[DFT (PBE)] MoWS2Se2, free-standing 2D crystal (remark: doubtful: it includes the strain energy of another functional's geometry): ΔE_mix vs. isostructural 2D WSSe and 2D MoSSe = -2.254 meV/atom
[DFT (PBE)] Mo3WS4Se4, free-standing 2D crystal (remark: doubtful: it includes the strain energy of another functional's geometry): ΔE_mix vs. isostructural 2D WSSe and 2D MoSSe = -1.693 meV/atom